We ran r2SCAN+rVV10 on Cs2PbO2 (space group P-1) and found that its n(O 2p) per atom summed over filled states is 5.1 and its centre of gravity of the occupied O 2p states with respect to the top of the valence band is -1.45 eV.
We ran DFT-r2SCAN on CaPd2Al (space group R-3m) and found that its λ_dip (reflectance) is 510 nm and its reflectance at the dip is 46 %.
We ran DFT-r2SCAN on CaHf3Zr2N6 (space group C2/m) and found that its principal EFG component Vzz at the Ca site is -1.10 ×10²¹ V/m², its EFG asymmetry (Ca) is 0.27, its magnitude of the Ca quadrupole coupling constant is 1.09 MHz, its highest pure quadrupole resonance frequency of calcium is 0.231 MHz, its principal EFG component Vzz at the Zr site is -1.40 ×10²¹ V/m² and its EFG asymmetry (Zr) is 0.25.
When CsAgPdF6 (space group P312) is calculated with DFT-r2SCAN, the shortest Pd–F bond length is 1.92 Å, the shortest Ag–F bond length is 2.43 Å and the shortest Cs–F bond length is 2.98 Å.
We ran r2SCAN+rVV10 on HgIn4As4Se (space group R3m) and found that its average net Bader charge per Hg atom is 0.33 e, its average net Bader charge per In atom is 0.86 e, its average net Bader charge per As atom is -0.79 e and its average net Bader charge per Se atom is -0.61 e.
We ran DFT-r2SCAN on spinel AgInCr4S8 and found that its magnetic ordering (Curie) temperature is 90 K, its mean-field critical temperature is 252 K, its Weiss temperature is 252 K, its bandwidth of spin-wave excitations is 68 meV, its spin-wave stiffness coefficient is 26 meV Å² and its Aex is 0.47 pJ/m.
We ran DFT-HSE06 on C10H22PPt (space group P-1) and found that its calculated minimum vertical gap between the valence and conduction bands is 4.07 eV, its calculated E_gap with SO coupling is 4.04 eV and its calculated min. direct gap (incl. SOC) is 4.07 eV.
When Ba2CuAgN (space group P21/m) is calculated with r2SCAN+rVV10, the g(EF) is 0.27 per eV per atom.
We ran DFT-r2SCAN on Co2CrGe (space group Fm-3m) and found that its saturation magnetisation μ_0M_s is 1.01 T and its P(EF) is 98 %.
When Ca3Zr3WN8 (space group R-3m) is calculated with DFT-r2SCAN, the compression modulus is 167 GPa.
When Ag2Ta4O11 (space group R-3c) is calculated with DFT-r2SCAN, the me* in the ab plane is 0.47 m_e and the electron effective mass me* along the c direction is 0.78 m_e.
When C6N2Se2S2Cl2 (space group P21/c) is calculated with r2SCAN+rVV10, the stiffness matrix element C46 is 0.9 GPa.
When Rb4OsO4 (space group I4/m) is calculated with DFT-r2SCAN, the calculated bandgap energy is 1.06 eV.
We ran DFT-r2SCAN on La6RhAg5 (space group Cmmm) and found that its g(EF) is 0.89 per eV per atom.
When CrNi6Al (space group P4/mmm) is calculated with DFT-r2SCAN, the volume-specific absorption cross-section σ_abs/V of a small sphere in H₂O (400–700 nm) is 12 μm²/μm³ and the volume-specific absorption cross-section σ_abs/V of a small sphere in H₂O (700–1350 nm) is 2.8 μm²/μm³.
We ran r2SCAN+rVV10 on Y6Rh2Te3S (space group C2/m) and found that its atomic volume is 26.0 Å3/atom.
We ran DFT-r2SCAN on CaHfZr2N4 (space group Imma) and found that its reflectance at 450 nm is 11 %, its reflectance at 550 nm is 39 %, its reflectance at 633 nm is 73 % and its reflectance at 650 nm is 75 %.
We ran DFT-HSE06 on Pd2SbTe2 (space group P63/mmc) and found that its calculated bandgap energy is 0.00 eV.
We ran DFT-r2SCAN on Y3Hf3Rh9Si2 (space group P-62m) and found that its stiffness matrix element C11 is 268 GPa, its stiffness matrix element C12 is 106 GPa, its stiffness matrix element C13 is 130 GPa, its stiffness matrix element C33 is 274 GPa and its stiffness matrix element C44 is 75.5 GPa.
When TlCrP2O7 (space group P21/c) is calculated with r2SCAN+U, the compression modulus is 69 GPa.
We ran DFT-r2SCAN on CaYAg2 (space group P4/mmm) and found that its stiffness matrix element C11 is 90.3 GPa, its stiffness matrix element C12 is 35.7 GPa, its stiffness matrix element C13 is 44.7 GPa, its stiffness matrix element C33 is 79.8 GPa, its stiffness matrix element C44 is 27.0 GPa and its stiffness matrix element C66 is 17.2 GPa.
When C16H10CrO6S (space group P21/m) is calculated with r2SCAN+rVV10, the hole effective mass along the b axis is 5.1 m_e and the hole effective mass at 3° from [101] is 8.4 m_e.
When Li2TaNbS4 (space group P-6m2) is calculated with DFT-r2SCAN, the distance to the convex hull is 0.0 meV/atom, the E_coh per atom is 5.15 eV/atom, the crystal density is 5.48 g cm⁻³ and the SOC-corrected formation energy is -1.472 eV/atom.
When Tl2AgMnBr6 (space group R-3) is calculated with r2SCAN+U+rVV10, the shortest Mn–Br bond length is 2.59 Å, the shortest Ag–Br bond length is 2.73 Å and the shortest Tl–Br bond length is 3.33 Å.
When RbNaGa2H8 (space group R-3) is calculated with DFT-r2SCAN, the calculated bandgap energy is 5.63 eV.
When Sr8P5Te (space group I-4) is calculated with r2SCAN+rVV10, the stiffness matrix element C11 is 87.1 GPa, the stiffness matrix element C12 is 20.1 GPa, the stiffness matrix element C13 is 19.6 GPa, the stiffness matrix element C33 is 93.9 GPa, the stiffness matrix element C44 is 21.1 GPa and the stiffness matrix element C66 is 18.1 GPa.
We ran r2SCAN+SOC on NbMoNi14 (space group P4/mmm) and found that its Nb orbital moment for magnetization along the c axis is -0.003 μ_B, its Mo orbital moment for magnetization along the c axis is -0.003 μ_B, its orbital magnetic moment of niobium with spins along the a axis is -0.001 μ_B and its orbital magnetic moment of molybdenum with spins along the a axis is -0.002 μ_B.
When the 121Sb Mössbauer spectrum of Ni4CuSb (space group C2/m) is calculated with DFT-r2SCAN, the isomeric shift of Sb referred to InSb is 3.16 mm/s, the e²qQ for Sb is -3.23 mm/s, the principal EFG component Vzz at the Sb site is 7.36 ×10²¹ V/m² and the EFG asymmetry (Sb) is 0.45.
When CaIr4Ge2 (space group P42/mnm) is calculated with DFT-r2SCAN, the g(EF) is 0.36 per eV per atom.
We ran r2SCAN+rVV10 on Cs2Mg3SnAs4 (space group Cm) and found that its shear elastic modulus is 21.4 GPa, its E is 53.2 GPa, its Poisson ratio is 0.24, its crystal density is 4.23 g cm⁻³, its bulk modulus (K) is 34.1 GPa and its universal anisotropy index A^U is 0.49.
When CePt2Zn (space group P63/mmc) is calculated with DFT-r2SCAN, the ⟨V_Bader⟩(Ce) is 19.2 Å3, the ⟨V_Bader⟩(Pt) is 22.6 Å3 and the ⟨V_Bader⟩(Zn) is 13.6 Å3.
When Y5CS5 (space group C2/m) is calculated with DFT-r2SCAN, the λ_dip (reflectance) is 460 nm and the reflectance at the dip is 18 %.